Simulation summary

Formula; System; Method; Remark; Result
heavily doped β-Ga2O3 (C2/m) in which Ta occupies 2.5% of the Ga positions (N_Ta = 9.5×10²⁰ cm⁻³); periodic neutral impurity centers of C_1h symmetry, 6 O in the first coordination shell, pristine r2SCAN lattice vectors, non-SOC calculation; LAK on r2SCAN geometries; not checked against measurements; "Fermi level above the conduction band edge (undoped host with as many electrons in rigid bands) 1.024 eV; density of states at the Fermi level (undoped host with as many electrons in rigid bands) 1.7e+21 per eV per cm³"
wurtzite CdS (P63mc) with Al on 2.78% of the Cd sites (5.5×10²⁰ cm⁻³); periodic array of neutral dopants, at the undoped r2SCAN+rVV10 lattice, no spin-orbit coupling; HSE06 on r2SCAN geometries; not checked against measurements; Fermi level above the conduction band edge (undoped host with as many electrons in jellium) 0.972 eV
P-substituted In2O3 (Ia-3, 3.12% of In atoms replaced, dopant density 9.5×10²⁰ cm⁻³); periodic supercell, dopant charge state q = 0, site next to 6 O, undoped r2SCAN cell parameters, site point group 2, SOC not included; LAK on r2SCAN geometries; not checked against measurements; "Fermi level above the conduction band edge (undoped host with as many electrons in rigid bands) 1.654 eV; density of states at the Fermi level (undoped host with as many electrons in rigid bands) 2.4e+21 per eV per cm³"
Ce-substituted α-Ga2O3 (R-3c, 1.56% Ce on the Ga site, 6.5×10²⁰ cm⁻³); neutral dopants on a regular lattice, r2SCAN cell of the dopant-free crystal, SOC off; LAK on r2SCAN geometries; "not checked against measurements; dopant states pin the Fermi level, so the carrier count is an estimate"; "Fermi level above the conduction band edge (undoped host with as many electrons in rigid bands) 0.257 eV; density of states at the Fermi level (undoped host with as many electrons in rigid bands) 5.3e+20 per eV per cm³"
Se-doped InSb (F-43m, 4.5×10²⁰ cm⁻³, 3.12% of Sb sites substituted); periodic dopant array, charge state q = 0, cell fixed to the undoped r2SCAN+rVV10 lattice, no SOC; HSE06 on r2SCAN geometries; "not checked against measurements; the Fermi level is uncertain; the sampled k-points may miss some valleys"; Fermi level above the conduction band edge 1.076 eV
Sb-doped Si3Ge (P-4m2, 1.04% of Si sites substituted, 3.8×10²⁰ cm⁻³); ordered-alloy crystal, periodically repeated neutral dopant, C2v site next to 2 Si and 2 Ge, fixed undoped r2SCAN cell, no spin–orbit coupling; HSE06 on r2SCAN geometries; "not checked against measurements; another form is close in energy, and other methods may prefer it; the sampled k-points may miss some valleys"; Fermi level above the conduction band edge (undoped host with as many electrons in jellium) 0.301 eV
α-Ga2O3 (R-3c) with Ge on 3.12% of the Ga sites (1.3×10²¹ cm⁻³); periodic array of neutral dopants, at the undoped r2SCAN lattice, no spin-orbit coupling; HSE06 on r2SCAN geometries; not checked against measurements; Fermi level above the conduction band edge (undoped host with as many electrons in jellium) 1.335 eV
Hf-substituted α-Ga2O3 (R-3c, 1.56% Hf on the Ga site, 6.5×10²⁰ cm⁻³); neutral dopants on a regular lattice, r2SCAN cell of the dopant-free crystal, SOC off; r2SCAN meta-GGA; not checked against measurements; "Fermi level above the conduction band edge (undoped host with as many electrons in rigid bands) 0.883 eV; density of states at the Fermi level (undoped host with as many electrons in rigid bands) 1.3e+21 per eV per cm³"
I-doped ZnSe (F-43m, 3.4×10²⁰ cm⁻³, 1.56% of Se sites substituted); neutral dopants on a regular lattice, r2SCAN cell of the dopant-free crystal, SOC off; LAK on r2SCAN geometries; not checked against measurements; Fermi level above the conduction band edge (undoped host with as many electrons in jellium) 0.803 eV
ZnTe (F-43m) with 6.25% of the Te atoms replaced by Cl (1.1×10²¹ cm⁻³); periodic dopant array, charge state q = 0, cell fixed to the undoped r2SCAN+rVV10 lattice, no SOC; HSE06 on r2SCAN geometries; "not checked against measurements; the sampled k-points may miss some valleys"; Fermi level above the conduction band edge (undoped host with as many electrons in jellium) 0.724 eV
rutile GeO2 (P42/mnm) containing 2.2×10²¹ cm⁻³ substitutional F on O sites (3.12% site fraction); neutral dopants on a regular lattice, r2SCAN cell of the dopant-free crystal, SOC off; HSE06 on r2SCAN geometries; not checked against measurements; Fermi level above the conduction band edge 1.622 eV
wurtzite CdSe (P6₃mc) in which 1.39% of the Se sites hold I, a dopant density of 2.4×10²⁰ cm⁻³; periodic dopant array, charge state q = 0, cell fixed to the undoped r2SCAN+rVV10 lattice, no SOC; LAK on r2SCAN geometries; not checked against measurements; Fermi level above the conduction band edge (undoped host with as many electrons in jellium) 0.740 eV
Hf-doped GaN (P63mc, 2.78% of Ga sites substituted, 1.2×10²¹ cm⁻³); neutral dopants on a regular lattice, r2SCAN cell of the dopant-free crystal, SOC off; TASK on r2SCAN geometries; not checked against measurements; "Fermi level above the conduction band edge (undoped host with as many electrons in rigid bands) 1.325 eV; density of states at the Fermi level (undoped host with as many electrons in rigid bands) 2e+21 per eV per cm³"
Y-substituted cubic SrTiO3 (Pm-3m) ([Y] = 1.0×10²¹ cm⁻³, 6.25% of Sr sites); neutral dopants on a regular lattice, r2SCAN cell of the dopant-free crystal, SOC off; HSE06 on r2SCAN geometries; "not checked against measurements; forms that distort the whole host were lower"; Fermi level above the conduction band edge (undoped host with as many electrons in jellium) 0.178 eV
Te-doped AlAs (F-43m, 6.8×10²⁰ cm⁻³, 3.12% of As sites substituted); neutral dopants on a regular lattice, r2SCAN cell of the dopant-free crystal, SOC off; r2SCAN meta-GGA; not checked against measurements; "Fermi level above the conduction band edge (undoped host with as many electrons in rigid bands) 0.328 eV; density of states at the Fermi level (undoped host with as many electrons in rigid bands) 3.6e+21 per eV per cm³"
wurtzite CdSe (P6₃mc) in which 2.78% of the Se sites hold I, a dopant density of 4.9×10²⁰ cm⁻³; periodic dopant array, charge state q = 0, cell fixed to the undoped r2SCAN+rVV10 lattice, no SOC; LAK on r2SCAN geometries; not checked against measurements; Fermi level above the conduction band edge (undoped host with as many electrons in jellium) 1.017 eV
Te-doped GaSb (F-43m, 2.7×10²⁰ cm⁻³, 1.56% of Sb sites substituted); periodic dopant array, charge state q = 0, cell fixed to the undoped r2SCAN+rVV10 lattice, no SOC; LAK on r2SCAN geometries; not checked against measurements; "Fermi level above the conduction band edge (undoped host with as many electrons in rigid bands) 0.349 eV; density of states at the Fermi level (undoped host with as many electrons in rigid bands) 2e+21 per eV per cm³"
ZnTe (F-43m) with Cl on 1.56% of the Te sites (2.8×10²⁰ cm⁻³); periodic array of neutral dopants, at the undoped r2SCAN+rVV10 lattice, no spin-orbit coupling; r2SCAN meta-GGA; not checked against measurements; "Fermi level above the conduction band edge (undoped host with as many electrons in rigid bands) 0.485 eV; density of states at the Fermi level (undoped host with as many electrons in rigid bands) 2.6e+21 per eV per cm³"
I-substituted In2O3 (Ia-3, 2.08% of O atoms replaced, dopant density 9.5×10²⁰ cm⁻³); neutral dopants on a regular lattice, r2SCAN cell of the dopant-free crystal, SOC off; r2SCAN meta-GGA; not checked against measurements; Fermi level above the conduction band edge 1.191 eV
hexagonal InN (P63mc) in which O substitutes for 2.78% of the N (dopant concentration 8.9×10²⁰ cm⁻³); neutral dopants on a regular lattice, r2SCAN cell of the dopant-free crystal, SOC off; LAK on r2SCAN geometries; not checked against measurements; Fermi level above the conduction band edge (undoped host with as many electrons in jellium) 1.523 eV
P-doped ZnO (P63mc, 6.25% of Zn sites substituted, 2.6×10²¹ cm⁻³); periodic array of neutral dopants, undoped r2SCAN lattice, site symmetry m, no SOC; LAK on r2SCAN geometries; "not checked against measurements; the Fermi level is uncertain"; Fermi level above the conduction band edge 1.256 eV
Si-doped α-Ga2O3 (R-3c) with 3.12% of the Ga sites substituted (1.3×10²¹ cm⁻³); neutral dopants on a regular lattice, r2SCAN cell of the dopant-free crystal, SOC off; TASK on r2SCAN geometries; not checked against measurements; "Fermi level above the conduction band edge (undoped host with as many electrons in rigid bands) 1.208 eV; density of states at the Fermi level (undoped host with as many electrons in rigid bands) 2e+21 per eV per cm³"
InGaZnO4 (R3m) with Si on 4% of the Zn sites (4.9×10²⁰ cm⁻³); crystal with Ga and Zn in separate layers, periodic array of neutral dopants, at the undoped r2SCAN lattice, site symmetry m, no spin-orbit coupling; LAK on r2SCAN geometries; not checked against measurements; "Fermi level above the conduction band edge (undoped host with as many electrons in rigid bands) 1.107 eV; density of states at the Fermi level (undoped host with as many electrons in rigid bands) 1.7e+21 per eV per cm³"
cubic SrTiO3 (Pm-3m) doped with Ta on 3.7% of the Ti sites (6.2×10²⁰ cm⁻³); neutral dopants on a regular lattice, r2SCAN cell of the dopant-free crystal, SOC off; LAK on r2SCAN geometries; "not checked against measurements; forms that distort the whole host were lower"; Fermi level above the conduction band edge 0.110 eV